DFT results

clean GaAs(110), strained by −3.0% in its plane, neutral Zn atom on Ga's site, 1.27 nm² cell; r2SCAN+rVV10; average bond length between Zn in the outermost atomic layer and its host neighbors: 2.39 angstrom; average Zn–host bond length for Zn in the second atomic layer: 2.45 angstrom; average bond length between Zn in the third atomic layer and its host neighbors: 2.40 angstrom; d̄_Zn-host, fourth atomic layer: 2.40 angstrom; mean bond length ⟨d(Zn–host)⟩ for Zn at a site in the 6th atomic layer: 2.39 angstrom